At the r²SCAN+rVV10 level, a GaP(100) [F-43m]/ZnSnP2(100) [I-42d] stack, coincidence cell 3 (remark: not checked against measurements) shows a VBM of the film relative to the substrate of -0.22 eV and a CBM of the film relative to the substrate of 0.27 eV.
At the r²SCAN+rVV10 with dielectric-dependent hybrid r²SCAN band edges level, an InAs(110) [F-43m]/ZnSnAs2(110) [I-42d] stack (remark: not checked against measurements) shows a VBM of the film relative to the substrate of -0.03 eV and a CBM of the film relative to the substrate of -0.37 eV.
According to r²SCAN+rVV10 with HSE06 band edges, a HfO2(001) [P4_2/nmc]/InNbO4(010) [P2/c] stack has a VBM of the film relative to the substrate of 0.16 eV and a CBM of the film relative to the substrate of 1.59 eV.
At the r²SCAN+rVV10 with HSE06 band edges level, an Ag2O3(010) [Fdd2]/InGaAs2(100) [P-4m2] [zincblende (110)] stack shows a VBM of the film relative to the substrate of -1.18 eV and a CBM of the film relative to the substrate of -0.03 eV.